Simulation summary

* Li2Zn2PAs (space group R3m), (11-20) surface, 4.1 Å film: DFT-LDA electron affinity χ 2.63 eV
* gamma-GaSe (space group R3m), sheet, 2 layers: r2SCAN+rVV10 electron affinity χ 3.81 eV; vs lab value: GaSe (phase not stated): electron affinity 3.35 eV
* GeSSe (space group P3m1), two-dimensional structure, 4 layers: HSEsol (remark: doubtful: the step to a band edge, which was taken from another method's bands, may not hold here) electron affinity χ 5.40 eV
* alpha-PbO (space group P4/nmm), sheet, 3 layers: DFT-LDA electron affinity χ 2.98 eV
* InSbSTe2 (space group R3m), sheet, 2 layers: PBEsol+D3 (remark: doubtful) electron affinity χ 4.92 eV
* Sc2GaN3(010) surface (space group Immm), 8.9 Å film: r²SCAN electron affinity χ 2.82 eV
* Ga2AlPAs2(11-20) surface (space group P3m1), 6.0 Å film: SCAN electron affinity χ 4.90 eV
* scheelite-type YVO4 (space group I41/a), (001) surface, 11.1 Å film: GGA-PBE electron affinity χ 4.60 eV